First-principles data

Compound & Space group & Functional & Result \\
\hline
C$_{12}$H$_{13}$NO$_4$ & P$\bar{1}$ & r²SCAN+rVV10 & n(N 2p) per atom summed over filled states 3.8; DOS-weighted average of E − E$_{VBM}$ over occupied N 2p states -5.98 eV \\
Rb4OF2 & Pbam & r²SCAN+rVV10 & n(Rb 4p) per atom summed over filled states 6.0; DOS-weighted average of E − E$_{VBM}$ over occupied Rb 4p states -10.99 eV; n(O 2p) per atom summed over filled states 5.4; DOS-weighted average of E − E$_{VBM}$ over occupied O 2p states -0.20 eV; n(F 2p) per atom summed over filled states 5.8; DOS-weighted average of E − E$_{VBM}$ over occupied F 2p states -4.11 eV \\
In₂KRbBr₄ & P2/m, #10 & r²SCAN+rVV10 & n(Rb 4p) per atom summed over filled states 6.0; DOS-weighted average of E − E$_{VBM}$ over occupied Rb 4p states -10.13 eV; n(K 3p) per atom summed over filled states 6.0; DOS-weighted average of E − E$_{VBM}$ over occupied K 3p states -13.01 eV; n(In 5s) per atom summed over filled states 1.9; DOS-weighted average of E − E$_{VBM}$ over occupied In 5s states -2.31 eV \\
NH$_4$CH$_2$O$_2$N & Ibam & r²SCAN+rVV10 & n(N 2p) per atom summed over filled states 4.2; DOS-weighted average of E − E$_{VBM}$ over occupied N 2p states -5.78 eV \\
NdPdSn & P-62m & r2SCAN meta-GGA & n(Nd 5d) per atom summed over filled states 2.2; band center ε_5d − E$_F$ of occupied Nd states -2.43 eV; n(Pd 4d) per atom summed over filled states 9.3; band center ε_4d − E$_F$ of occupied Pd states -3.50 eV; n(Sn 5s) per atom summed over filled states 1.4; band center ε_5s − E$_F$ of occupied Sn states -7.70 eV \\
RbUO$_2$(AsO$_4$) & C2/c & r2SCAN meta-GGA & n(As 4s) per atom summed over filled states 0.5; DOS-weighted average of E − E$_{VBM}$ over occupied As 4s states -8.26 eV; n(As 4p) per atom summed over filled states 1.1; DOS-weighted average of E − E$_{VBM}$ over occupied As 4p states -4.66 eV; n(O 2p) per atom summed over filled states 4.7; DOS-weighted average of E − E$_{VBM}$ over occupied O 2p states -2.23 eV \\
Sr2MnGaO5 & Ima2 & r²SCAN+U & n(O 2p) per atom summed over filled states 5.2; DOS-weighted average of E − E$_{VBM}$ over occupied O 2p states -2.03 eV \\
Ca$_4$In$_3$Ga & P4/mmm & r2SCAN meta-GGA & n(In 5s) per atom summed over filled states 1.6; band center ε_5s − E$_F$ of occupied In states -5.31 eV; n(In 5p) per atom summed over filled states 2.7; band center ε_5p − E$_F$ of occupied In states -1.59 eV; n(Ga 4s) per atom summed over filled states 1.6; band center ε_4s − E$_F$ of occupied Ga states -5.83 eV \\